With DFT-r2SCAN, we obtain for LaCuAlSi<sub>2</sub> (I-4m2) a density of states within about 0.2 eV of the Fermi level of 0.403 states/eV per atom.

Calculations on a neutral N monovacancy (V<sub>N</sub>) (site 6 of 6) in ScAlN<sub>2</sub> (Pmm2) (48 atoms/cell) with DFT-r2SCAN yield a mean outward shift of the defect site's first shell of neighbours of 0.056 Å and a largest shift of a host atom of 0.085 Å.

With DFT (LDA), we obtain for an isolated sheet of CoTe (P4/nmm) (4-layer stack) a density of states within about 0.2 eV of the Fermi level of 0.974 states/eV per atom.

With HISS, we obtain for the (010) surface of Ga<sub>6</sub>P<sub>5</sub>Sb (Cm) (t<sub>film</sub> = 11.7 Å) an electron affinity of 4.06 eV.